Computed values

Formula, Space group, Theory, Result
Sc4Ni3Pt, #166, r²SCAN, number of 3d electrons per scandium atom in filled states 1.9; DOS-weighted average of E − EF over occupied Sc 3d states -2.39 eV; number of 3d electrons per nickel atom in filled states 8.9; DOS-weighted average of E − EF over occupied Ni 3d states -2.02 eV; number of 5d electrons per platinum atom in filled states 9.0; DOS-weighted average of E − EF over occupied Pt 5d states -4.16 eV
C12H12CoN8O2, P21/c, r²SCAN+rVV10, number of 2p electrons per nitrogen atom in filled states 3.3; DOS-weighted average of E − E_VBM over occupied N 2p states -5.34 eV; number of 1s electrons per hydrogen atom in filled states 0.6; DOS-weighted average of E − E_VBM over occupied H 1s states -6.70 eV